Compound; Space group; System; Method; Remark; (-1/-2) thermodynamic transition level above the valence band edge [eV]; Pressure coefficient of the (-1/-2) transition level relative to the valence band maximum [meV/GPa]; Pressure derivative of the (-1/-2) level depth below the conduction-band minimum [meV/GPa]
β-Si3N4; P63/m; Pd on Si's site, in its lowest form at each charge; HSE06 hybrid DFT; "the spin is unsure; not checked against measurements"; 2.68; 11; 2